Computed values

Crystal, Theory, Remark, Result
MoSi2(101) deposited on Bi2Se3(0001), r²SCAN+rVV10 with HSE06 band edges, this method failed a lab check: a barrier's change between two metals on one substrate, p-type SBH 0.866 eV
film of Rh3Bi on a-SiO2, r²SCAN with HSE06 band edges, a learned potential made the glass; doubtful, p-type SBH 5.12 eV
Pb3Ni on amorphous HfO2, r²SCAN with HSE06 band edges, a learned potential made the glass; doubtful, p-type SBH 3.65 eV
film of Ti3Zr on a-HfO2, r²SCAN with HSE06 band edges, a learned potential made the glass; doubtful, p-type SBH 4.30 eV
monolayer PbI2 on Ni(111), r²SCAN+rVV10 with HSE06 band edges, "this method failed a lab check: a barrier's change between two contacts, against spectra", p-type SBH 2.77 eV
FeAl6(001) deposited on Bi2GeTe4(0001), r²SCAN+rVV10 with HSE06 band edges, this method failed a lab check: a barrier's change between two metals on one substrate, p-type SBH 0.616 eV
CoSr on amorphous HfO2, r²SCAN with HSE06 band edges, a learned potential made the glass; doubtful, p-type SBH 4.64 eV
Pt3Si on amorphous HfO2, r²SCAN with HSE06 band edges, a learned potential made the glass; doubtful, p-type SBH 3.04 eV
film of Ir3Ag on a-HfO2, r²SCAN with HSE06 band edges, a learned potential made the glass; doubtful, p-type SBH 3.49 eV
4H-SiC–a-Sc0.6Ti0.4O1.7 interface, r²SCAN with hybrid band edges, a learned potential made the glass, ΔE_v (hole barrier) 2.35 eV
GaN–a-Si0.9Hf0.1O2 interface, r²SCAN with hybrid band edges, a learned potential made the glass, ΔE_v (hole barrier) 2.23 eV
film of W3Tc on a-HfO2, r²SCAN with HSE06 band edges, a learned potential made the glass; doubtful, p-type SBH 3.90 eV